When BaB$_{2}$C$_{8}$ (space group No. 14) is calculated with HSE06, the cell volume per atom is 13.4 Å³/atom.
When Li3In2GaTe6 (space group I-42d) is calculated with HSE06, the calculated minimum direct band gap is 2.36 eV.
When Y$_{3}$CaO$_{2}$N$_{2}$ (space group No. 156) is calculated with r2SCAN, the reflectance difference between polarizations at 633 nm is 7 points, the avg. imaginary dielectric constant from band-to-band transitions (800–2500 nm) is 0.4, the spectrally averaged (700–1350 nm) volume-normalised absorption of a small nanosphere in water is 2.7 μm² per μm³ and the spectrally averaged (400–700 nm) volume-normalised absorption of a small nanosphere in water is 4.3 μm² per μm³.
We ran r2SCAN+rVV10 on a (110) slab of Sn$_{5}$S$_{6}$ (space group No. 12) and found that its surface energy is 0.25 J/m².
When ordered W$_{0.5}$Mo$_{0.5}$O$_{3}$ (space group No. 7) (temperature: 900, bands: hse06, carriers: electrons, doping: 19) is calculated with perturbation theory (r2SCAN), the electronic dielectric constant supplied to AMSET is 5.4.
We ran r2SCAN, at 300 K with vibrations on RuY$_{2}$B$_{6}$ (space group No. 55) and found that its r2SCAN volume at 300 K including vibrational effects is 10.82 Å³/atom.
We ran PBEsol on half-Heusler SnCuMg (wavelength: 633, thickness: 10) and found that its a* is -3, its b* is -31, its metric chroma (C*) is 31, its solar absorptance of a flat surface is 33 %, its visible light transmission (VLT) at 10 nm film thickness is 41 % and its width of the spectral range with hyperbolic behavior is 0.00 eV.
When Bi$_{4}$Na$_{3}$O$_{4}$Cl$_{7}$ (space group No. 139) (wavelength: 248, thickness: 2000, diameter: 80, bias: 5, gap: HSE06, bands: semilocal) is calculated with a photodiode's simulation (drift-diffusion, with HSE06's gap and AMSET on r2SCAN's bands), the photodiode cut-off frequency is 0.99 GHz, the quantum efficiency at a wavelength of 248 nm is 100 %, the bandwidth × quantum efficiency is 0.99 GHz and the saturation current density J$_{sat}$ is 175.1 A/cm².
Experiment gives BaB4O7 (monoclinic, P21/c) a density of 3.57 g/cm³ (single crystal). When BaB$_{4}$O$_{7}$ (space group No. 18) is calculated with r2SCAN, the calculated density is 4.57 g cm⁻³, the formation energy with respect to competing phases is 14 meV/atom and the cohesive energy is 6.68 eV atom⁻¹.
We ran a photodiode's simulation (drift-diffusion, with HSE06's gap and AMSET on r2SCAN's bands) on Li$_{2}$CdC$_{2}$N$_{4}$ (space group No. 164) (wavelength: 277, thickness: 2000, diameter: 50, bias: 3, gap: HSE06, bands: semilocal) and found that its photodiode cut-off frequency is 0.77 GHz, its quantum efficiency at a wavelength of 277 nm is 13 %, its bandwidth × quantum efficiency is 0.10 GHz and its saturation current density J$_{sat}$ is 141.8 A/cm².
When In$_{3}$Li$_{2}$Ge$_{3}$ (space group No. 164) is calculated with PBEsol, the cell volume per atom is 22.7 Å³/atom.
When Al2O3 (corundum, R-3c) is measured, the size of the birefringence is 0.008 (single crystal, visible) and the refractive index is 1.77 (298 K). We ran r2SCAN, of the electrons alone, at long wavelengths on Al$_{2}$O$_{3}$ (space group No. 12) and found that its refractive index anisotropy (Δn) is 0.048 and its index of refraction (n) is 1.644.
We ran r2SCAN+rVV10 on Bi$_{2}$Pb$_{12}$Se$_{15}$ (space group No. 87) and found that its heat of formation is -0.61 eV atom⁻¹.
As measured, Hf2InC (P63/mmc) has a resistivity of 55 μΩ cm (211 MAX phase, 300 K). When Hf2InC MAX phase (space group P63/mmc) is calculated with r2SCAN, the room-temperature resistivity is 12.5 μΩ-cm.
When the (10-12) surface of NaGaMo3O8 (space group P63mc) is calculated with r2SCAN+U (remark: may be polar), the surface energy is 1.32 J/m².
When a (012) slab of CTe$_{2}$ (space group No. 64) is calculated with r2SCAN+rVV10, the surface energy is 0.18 J/m².
When NbZrO$_{3}$N (space group No. 29) is calculated with HSEsol, the calculated minimum direct band gap is 3.06 eV, the calculated band-gap energy (incl. SOC) is 3.01 eV, the calculated density is 6.48 g cm⁻³ and the formation energy with respect to competing phases is 32 meV/atom.
We ran r2SCAN+U on MnNiMgF$_{6}$ (space group No. 113) and found that its cell volume per atom is 11.7 Å³/atom.
When NiY$_{2}$S (space group No. 63) is calculated with r2SCAN, the cell volume per atom is 20.9 Å³/atom.
We ran r2SCAN on the (111) surface of Hf2NbAl (space group Cmcm) and found that its workfunction is 3.68 eV.
When a (20-1) slab of SnZnNaSb (space group No. 4) is calculated with r2SCAN, the surface energy is 0.44 J/m².
We ran full matrix elements in PBEsol, on HSE06's bands on BN (space group No. 187) (carriers: holes) and found that its hole mobility calculated with full matrix elements is 150 cm²/Vs.
We ran r2SCAN+rVV10 on MgTe2 (space group Pnnm) and found that its heat of formation is -0.67 eV atom⁻¹.
We ran r2SCAN+U on YCrB$_{2}$O$_{6}$ (space group No. 148) and found that its calculated density is 4.21 g cm⁻³ and its formation energy with respect to competing phases is 14 meV/atom.